First-principles data

## zinc-blende InP, helium in an interstitial position, most stable configuration on the diffusion path
r2SCAN results
remark: a rival form or path lies close; this method missed its lab check
elastic dipole P at charge 0, with Pij = P δij (positive for expansion of the host): 1.7 eV